Computed values

[BEEF-vdW] Ir3PtPd3Al (C2/c, #15), same cell size and shape as Ni3PtPd3Al: calculated E_gap = 0.00 eV
[BLYP] Ca2Pt2Al (Immm, #71), +0.75% strain applied along the [001] axis: calculated E_gap = 0.00 eV